Calculated properties

| Compound | Space group | Case | Theory | Result |
|---|---|---|---|---|
| TaWSe4 | P-6m2 | +1.5% biaxial strain in the (0001) plane, other dimensions held | rev-vdW-DF2 | average distance from each atom to its closest neighbor 2.587 Å; shortest Ta–X distance (X in the first shell) 2.602 Å; largest Ta–ligand distance in the first coordination shell 2.602 Å |
| Heusler Pd2MnSb | No. 225 | +1.6% uniaxial strain along [001], other dimensions held | DFT (PBEsol) | average distance from each atom to its closest neighbor 2.772 Å; shortest Mn–X distance (X in the first shell) 2.772 Å; largest Mn–ligand distance in the first coordination shell 2.772 Å |